Computed values

r2SCAN + T-matrix and Boltzmann transport predicts that interstitial N in 3C-SiC (F-43m) (charge +1, 2 unpaired electrons, no free-carrier scattering, 1e20 defects/cm³) (remark: this method missed its lab check on dopants that give free carriers; the defect's scattering is probably a little low; leaves out scattering by the defect's spin or reorientation; may not be converged in the phonon mesh) has a phonon thermal conductivity at 200 K of 418 W/m-K, a phonon thermal conductivity at 400 K of 210 W/m-K and a phonon thermal conductivity at 600 K of 144 W/m-K.

r2SCAN + T-matrix and Boltzmann transport predicts that a substitutional Nb impurity at the Ga site (Nb(Ga)) in monoclinic Ga2O3 (octahedrally coordinated Ga site, +1 charge state, 1 unpaired electron, free-carrier scattering excluded, defect density 1×10²⁰ /cm³, average over crystal directions) (remark: this method missed its lab check on dopants that give free carriers; the defect's scattering is probably a little low; leaves out scattering by the defect's spin or reorientation) has a phonon thermal conductivity at 200 K of 27.3 W/m-K, a phonon thermal conductivity at 400 K of 12.5 W/m-K and a phonon thermal conductivity at 600 K of 8.21 W/m-K.